Relaxed structures from a DFT study of a free-standing (0001) film of 7 cation layers cut from α (corundum, R-3c) Al2O3; indexed on a 4.8 × 4.8 × 13.0 Å cell, 2×2 cell, bare, doped with 2 N for O and 1 O vacancy per 78 Å² cell

They can include metastable forms, forms that only their symmetry keeps from distorting, and reference structures, such as a clean host or a free molecule. Many lattices were held, and may come from another functional. Learned potentials proposed many of the starting structures, and made any amorphous part.

A film (56 Al, 2 N and 81 O atoms), relaxed in r2SCAN+rVV10:
139
Lattice="9.4992 0 0 4.7496 8.2266 0 0 0 27.4" pbc="T T F"
Al 4.738 0.003 7.027
Al 7.115 4.111 7.025
Al 11.871 4.115 7.034
Al 9.491 0 7.072
O 1.676 0.045 7.174
O 6.418 0.044 7.181
O 3.868 1.438 7.191
O 8.612 1.437 7.186
O 1.561 2.644 7.185
O 6.306 2.64 7.193
O 4.051 4.153 7.194
O 8.796 4.153 7.175
O 6.238 5.544 7.186
O 10.99 5.547 7.176
O 3.931 6.75 7.185
O 8.682 6.754 7.169
Al 7.115 6.857 8.046
Al 4.739 2.741 8.078
Al 9.49 2.744 8.058
Al 11.858 6.857 8.054
Al 2.363 1.376 8.323
Al 7.113 1.372 8.325
Al 4.738 5.489 8.33
Al 9.489 5.486 8.312
O 5.481 1.464 9.346
O 10.226 1.464 9.322
O 3.261 2.739 9.334
O 8.015 2.758 9.323
O 5.478 4.016 9.343
O 10.221 4.023 9.342
O 7.861 5.577 9.317
O 12.594 5.572 9.329
O 5.633 6.881 9.313
O 10.38 6.85 9.313
O 7.856 8.136 9.327
O 12.601 8.137 9.33
Al 9.482 0.012 10.233
Al 7.119 4.119 10.176
Al 11.866 4.103 10.217
Al 9.485 8.217 10.207
Al 11.873 6.826 10.645
Al 7.109 6.9 10.637
Al 4.747 2.747 10.687
Al 9.492 2.755 10.656
O 6.37 5.429 11.427
O 1.445 0.026 11.515
O 4.019 1.263 11.52
O 8.76 1.31 11.491
O 6.435 2.837 11.533
O 11.13 2.859 11.517
O 3.804 4.116 11.496
O 11.129 5.37 11.514
O 8.74 6.965 11.515
O 13.501 6.98 11.508
O 10.905 8.168 11.471
O 8.552 4.098 11.576
Al 7.068 1.245 12.273
Al 2.372 1.386 12.36
Al 4.724 5.496 12.39
Al 9.501 5.497 12.36
Al 7.01 4.329 12.728
Al 2.389 4.114 12.846
Al 9.484 0.05 12.888
Al 9.481 8.223 12.859
O 3.105 0.105 13.699
N 7.859 0.318 13.704
O 0.955 1.412 13.701
O 5.646 1.383 13.671
O 3.095 2.627 13.7
O 10.223 4.192 13.698
N 5.498 4.259 13.678
O 3.258 5.512 13.673
O 8.069 5.499 13.671
O 10.231 6.74 13.688
O 5.488 6.805 13.685
Al 4.792 2.783 14.463
Al 7.112 6.845 14.533
Al 11.921 6.919 14.477
Al 9.731 2.735 14.681
Al 2.465 1.336 15.03
Al 4.785 5.439 14.997
Al 9.53 5.497 15.013
Al 7.093 1.239 15.128
O 6.281 2.703 15.841
O 8.786 3.959 15.792
O 4.075 1.45 15.876
O 8.815 1.508 15.881
O 11.04 2.709 15.923
O 4.038 3.974 15.895
O 6.432 5.595 15.883
O 11.162 5.554 15.87
O 8.597 6.842 15.865
O 13.348 6.838 15.857
O 11.118 8.047 15.919
O 6.421 8.112 15.868
Al 2.42 4.11 16.741
Al 7.147 4.093 16.694
Al 4.776 8.193 16.706
Al 9.494 8.191 16.754
Al 4.768 2.713 17.143
Al 9.524 2.705 17.226
Al 7.143 6.822 17.163
Al 11.888 6.814 17.151
O 7.888 2.81 18.044
O 5.676 4.078 18.032
O 7.897 5.355 18.033
O 5.511 6.922 18.044
O 12.793 8.202 18.033
O 0.765 1.246 18.059
O 5.505 1.256 18.057
O 3.148 2.803 18.076
O 10.417 4.082 18.053
O 3.129 5.368 18.057
O 10.26 6.911 18.072
O 8.041 8.188 18.059
Al 4.775 5.454 19.045
Al 2.4 1.339 19.069
Al 7.145 1.339 19.055
Al 9.522 5.453 19.064
Al 2.399 4.078 19.333
Al 7.15 4.081 19.303
Al 4.773 8.196 19.311
Al 9.524 8.19 19.336
O 1.588 0.072 20.202
O 6.347 0.072 20.2
O 3.897 1.269 20.209
O 8.647 1.276 20.191
O 1.698 2.67 20.209
O 6.456 2.673 20.186
O 3.973 4.191 20.196
O 8.714 4.182 20.195
O 6.276 5.389 20.177
O 11.021 5.383 20.207
O 4.079 6.785 20.186
O 8.823 6.78 20.208
Al 4.774 2.71 20.308
Al 7.143 6.825 20.35
Al 11.899 6.819 20.33
Al 9.518 2.71 20.375

A film (56 Al, 2 N and 81 O atoms), relaxed in r2SCAN+rVV10:
139
Lattice="9.4992 0 0 4.7496 8.2266 0 0 0 27.4" pbc="T T F"
Al 4.735 0 7.038
Al 7.117 4.107 7.02
Al 11.875 4.117 7.044
Al 9.491 0.003 7.09
O 1.677 0.047 7.182
O 6.415 0.047 7.186
O 3.871 1.439 7.205
O 8.613 1.441 7.195
O 1.565 2.647 7.197
O 6.307 2.64 7.203
O 4.055 4.152 7.203
O 8.796 4.153 7.186
O 6.242 5.54 7.192
O 10.99 5.548 7.179
O 3.933 6.749 7.183
O 8.68 6.749 7.177
Al 4.742 2.742 8.09
Al 9.493 2.746 8.071
Al 7.112 6.858 8.053
Al 11.861 6.859 8.052
Al 2.365 1.377 8.335
Al 7.116 1.371 8.333
Al 4.74 5.49 8.332
Al 9.491 5.487 8.32
O 10.229 1.467 9.33
O 3.27 2.746 9.346
O 8.013 2.758 9.335
O 10.22 4.031 9.348
O 7.856 5.578 9.336
O 12.597 5.57 9.329
O 5.631 6.872 9.314
O 10.381 6.855 9.318
O 7.861 8.134 9.326
O 12.604 8.136 9.326
O 5.488 1.472 9.367
O 5.483 4.015 9.359
Al 7.124 4.114 10.172
Al 11.87 4.112 10.225
Al 9.478 8.219 10.219
Al 9.487 0.014 10.255
Al 11.865 6.839 10.637
Al 7.113 6.892 10.643
Al 4.742 2.74 10.701
Al 9.505 2.753 10.675
O 4.009 1.261 11.532
O 8.746 1.31 11.478
O 11.157 2.887 11.5
O 3.845 4.13 11.526
O 6.348 5.418 11.465
O 11.151 5.383 11.524
O 8.745 6.952 11.521
O 13.485 6.992 11.499
O 6.201 8.223 11.494
O 10.901 8.177 11.475
O 6.435 2.859 11.597
O 8.558 4.105 11.583
Al 7.092 1.225 12.289
Al 2.33 1.38 12.386
Al 9.522 5.501 12.376
Al 4.693 5.559 12.354
Al 7.03 4.321 12.712
Al 4.743 0.014 12.864
Al 2.399 4.1 12.858
Al 9.514 0.09 12.962
O 3.157 0.078 13.721
N 7.841 0.267 13.713
N 0.991 1.419 13.716
O 5.673 1.42 13.668
O 3.183 2.675 13.701
O 5.526 4.236 13.695
O 10.253 4.25 13.716
O 3.314 5.491 13.693
O 8.042 5.459 13.691
O 5.5 6.724 13.688
O 10.227 6.746 13.698
Al 4.795 2.75 14.523
Al 7.137 6.857 14.548
Al 11.914 6.905 14.486
Al 9.772 2.743 14.671
Al 2.418 1.345 14.998
Al 4.778 5.492 15.028
Al 9.547 5.493 15.03
Al 7.138 1.228 15.145
O 6.301 2.725 15.804
O 8.802 3.964 15.806
O 4.072 1.469 15.879
O 8.809 1.509 15.931
O 4.082 3.996 15.879
O 6.432 5.57 15.869
O 11.189 5.571 15.876
O 8.609 6.829 15.881
O 13.358 6.857 15.879
O 6.442 8.084 15.902
O 11.12 8.058 15.935
O 11.055 2.745 15.968
Al 7.17 4.092 16.711
Al 4.794 8.213 16.724
Al 2.443 4.125 16.753
Al 9.492 8.202 16.755
Al 4.778 2.719 17.167
Al 9.547 2.719 17.228
Al 7.151 6.826 17.175
Al 11.896 6.833 17.171
O 5.689 4.082 18.039
O 7.903 5.363 18.044
O 0.781 1.256 18.08
O 5.521 1.269 18.06
O 3.167 2.822 18.086
O 7.901 2.823 18.057
O 10.427 4.101 18.078
O 3.146 5.378 18.063
O 5.523 6.924 18.062
O 10.27 6.921 18.086
O 8.056 8.198 18.069
O 12.803 8.207 18.06
Al 2.413 1.35 19.08
Al 7.159 1.35 19.069
Al 4.787 5.464 19.061
Al 9.535 5.465 19.08
Al 2.409 4.094 19.347
Al 7.163 4.09 19.317
Al 4.785 8.205 19.329
Al 9.536 8.2 19.343
O 1.602 0.082 20.217
O 6.355 0.087 20.214
O 3.911 1.281 20.215
O 8.66 1.288 20.208
O 1.715 2.682 20.222
O 6.466 2.684 20.199
O 3.985 4.203 20.209
O 8.725 4.194 20.211
O 6.288 5.396 20.192
O 11.036 5.4 20.224
O 4.092 6.795 20.206
O 8.834 6.791 20.219
Al 4.785 2.721 20.329
Al 9.534 2.722 20.38
Al 7.154 6.833 20.363
Al 11.911 6.837 20.351
